At the HSE06 level, a neutral vacancy on the Sr sublattice (V_Sr) in SrSi2 (No. 166) (24-atom supercell) shows an average DOS within approximately ±0.4 eV of the Fermi level of 0.172 states/eV per atom.
According to HSE06+D3(BJ), neutral antisite Se on the S sublattice (Se_S) (site 3 of 7) in TaMo3S7Se (No. 156) (48-atom supercell) has an average DOS within approximately ±0.4 eV of the Fermi level of 0.150 states/eV per atom.
At the PBEsol level, Zr3PtRhPdAlIn2 (No. 6) shows an average DOS within approximately ±0.4 eV of the Fermi level of 0.404 states/eV per atom, a Hill shear modulus of 68.67 GPa, an aggregate Young's modulus Y (VRH) of 178.4 GPa, a max. Γ phonon freq. (computed cell) of 325.9 cm⁻¹, a Poisson's ratio ν_H in the Hill approximation of 0.299 and a longitudinal wave speed c_L in a polycrystal of 5.040 km/s.
At the PBEsol level, Zr3Co4Si4 (No. 71) shows an average DOS within approximately ±0.4 eV of the Fermi level of 0.699 states/eV per atom.